Simulation summary

[RPBE] Ni substituting for Al at the Σ5 (310)[001] symmetric tilt grain boundary in CsCl-type RhAl, one solute atom per 0.84 nm² (remark: not checked against measurements): minimum segregation energy over all sites, relative to a substitutional site in bulk RhAl (negative if bound) = -0.32 eV